First-principles data

a-InGaZnO<sub>4</sub> at a low density of 5.24 g/cm³, Ga atom (bonded to 4 O; 3.85 Å from the defect) at an O vacancy holding two H (charge +2; as one H on metal and a hydroxyl; the missing O was bonded to 2 Ga and 1 Zn; nearest metals Ga at 1.7 Å, Ga at 1.9 Å, In at 4.0 Å, Ga at 4.0 Å and Zn at 4.2 Å)
functional: HSE06 on r2SCAN geometries
remark: such values missed their lab check; a learned potential made the glass
C_Q(⁷¹Ga): -8.2 MHz

F-terminated m-HfO<sub>2</sub>(-111) (18.3 F nm⁻²), ligand transfer F* + Si(CH3)4 → CH3* + SiF(CH3)3, which hands CH3 to a top Hf atom (originally bonded to 5 F and 3 O), 1.31 nm² cell
functional: RPBE//r2SCAN+rVV10
remark: not checked against measurements; the starting site has a lower form; the surface is metastable, as it has a lower form
adsorption energy E<sub>ads</sub> prior to reaction, with negative values for exothermic adsorption: 0.31 eV
overall reaction energy for the lowest-energy surface structure found, separated reactants to separated products: 0.87 eV